Calculated properties

monoclinic V3O7 [C2/c] / r2SCAN+U / electron effective mass m*: 1.50 m0
K3PdF6 [P21/c] / r2SCAN / electron effective mass m*: 14.00 m0
trigonal BaTiTeO6 [P-31c] / r2SCAN / electron effective mass m*: 1.20 m0
monoclinic C9H6BrClS [P21/c] / r2SCAN+rVV10 / electron effective mass m*: 14.00 m0